Within rev-vdW-DF2//r²SCAN+rVV10, the removal of one surface atom as SiCl(g) on initially clean Si(100)-p(2×2) with buckled dimers after adsorption of 0.8 HCl molecules per nm² (surface unit cell of 1.18 nm²) (remark: not checked against measurements; an upper bound) is found to have a removal energy (at the easiest site found, with any ligands taken from the surface) of 6.08 eV.
Within rev-vdW-DF2//r²SCAN+rVV10, the removal of one surface atom as Al(g) on Al(110) slab, initially bare, with S surface coverage of 1.1 atoms per square nanometre (surface unit cell of 0.90 nm²) (remark: not checked against measurements; an upper bound) is found to have a removal energy (at the easiest site found, with any ligands taken from the surface) of 3.55 eV.
Within rev-vdW-DF2//r²SCAN+rVV10, the removal of one surface atom as CuH(g) on Cu(100) slab, initially bare, with H surface coverage of 15.8 atoms per square nanometre (surface unit cell of 1.01 nm²) (remark: not checked against measurements; a rebuilt layer, which a real surface needn't reach; an upper bound) is found to have a removal energy (at the easiest site found, with any ligands taken from the surface) of 2.85 eV.
The removal of one surface atom as GeF4(g) on Si0.5Ge0.5(100)-(2×1), with one H on each dimer atom, after replacing 6.5 H per nm² by F (1.23 nm² cell) was studied in r²SCAN+rVV10 (remark: not checked against measurements; a rebuilt layer, which a real surface needn't reach; an upper bound; one random arrangement of the alloy), where its removal energy (at the easiest site found, with any ligands taken from the surface) equals 5.95 eV.
Within RPBE//r²SCAN+rVV10, the removal of one surface atom as AlCl3(g) on hydroxylated α-Al2O3(0001), with 15.3 bridging OH per nm², after replacing 5.1 OH per nm² by Cl (1.37 nm² cell) (remark: not checked against measurements; a rebuilt layer, which a real surface needn't reach; an upper bound) is found to have a removal energy (at the easiest site found, with any ligands taken from the surface) of 1.40 eV.
Within RPBE//r²SCAN+rVV10, the removal of one surface atom as ZnCl2(g) on chlorine-modified amorphous InGaZnO4 (bare starting surface, 6.0 substitutions/nm², each replacing one O with 2 Cl) (surface unit cell of 1.16 nm²) (remark: not checked against measurements; a rebuilt layer, which a real surface needn't reach; an upper bound; one patch of a glass that a learned potential made) is found to have a removal energy (at the easiest site found, with any ligands taken from the surface) of 0.41 eV.
Within HSE06//r²SCAN+rVV10, the removal of one surface atom as HfBr4(g) on pristine monoclinic HfO2(-111) slab after swapping 5.3 O atoms per nm² for 2 Br atoms each (surface unit cell of 1.31 nm²) (remark: not checked against measurements; a rebuilt layer, which a real surface needn't reach; an upper bound) is found to have a removal energy (at the easiest site found, with any ligands taken from the surface) of 1.32 eV.
Within r²SCAN+rVV10, the removal of one surface atom as AlF3(g) on clean (10-10) surface of AlN following HF adsorption to a coverage of 6.5 molecules/nm² (surface unit cell of 0.93 nm²) (remark: not checked against measurements; an upper bound) is found to have a removal energy (at the easiest site found, with any ligands taken from the surface) of 7.86 eV.
Within r²SCAN+rVV10, the removal of one surface atom as WF4(g) on initially bare W(110), after adsorbing 7.1 F per nm² (0.85 nm² cell) (remark: not checked against measurements; an upper bound) is found to have a removal energy (at the easiest site found, with any ligands taken from the surface) of 7.97 eV.
Within rev-vdW-DF2//r²SCAN+rVV10, the removal of one surface atom as NiBr2(g) on initially bare NiSi(010) surface (Pnma, shortest axis b) at an adsorbed Br coverage of 3.5 nm⁻² (surface unit cell of 1.13 nm²) (remark: not checked against measurements; a rebuilt layer, which a real surface needn't reach; an upper bound; the starting surface has a lower form) is found to have a removal energy (at the easiest site found, with any ligands taken from the surface) of 4.68 eV.
Within RPBE//r²SCAN+rVV10, the removal of one surface atom as InCl3(g) on bixbyite-type In2O3(111) with 3.4 HCl per nm² adsorbed on the clean surface (surface unit cell of 1.78 nm²) (remark: not checked against measurements; an upper bound) is found to have a removal energy (at the easiest site found, with any ligands taken from the surface) of 1.33 eV.
Within rev-vdW-DF2//r²SCAN+rVV10, the removal of one surface atom as Ni(g) on O-adsorbed NiAl(110) (θ = 4.3 O/nm², initially adsorbate-free surface) (surface unit cell of 0.92 nm²) (remark: not checked against measurements; an upper bound) is found to have a removal energy (at the easiest site found, with any ligands taken from the surface) of 5.60 eV.